Simulation summary

[DFT (PBEsol)] LaCu2P2 (P4/nmm): formation energy = -0.79 eV/atom
[DFT-LDA] ordered Pb4SnSe1.5S1.5Te2 (Amm2) (remark: doubtful: it includes the strain energy of another functional's geometry): formation energy = -0.47 eV/atom